Simulation summary

According to DFT (r2SCAN), Ac4SeS3Te2 (space group Cm) has an energy of formation of -2.35 eV per atom.
According to DFT (r2SCAN), MgZrCuZn (space group F-43m) has an energy of formation of -0.22 eV per atom.
According to MS0, Au2Mg3 (space group R-3m) has an energy of formation of -0.33 eV per atom.
According to MACE-MPA-0 (machine-learned potential), Ti3NbGa2N2 (space group P3m1) has an energy of formation of -1.12 eV per atom.